Simulation summary

According to r2SCAN meta-GGA, TlCuZrSe3 [Cmcm] has a formation energy of -1.0 eV/atom.
At the r2SCAN meta-GGA level, Zr3FeAl3Ge2 [P-62m] shows a cell volume per atom of 17 Å³ per atom.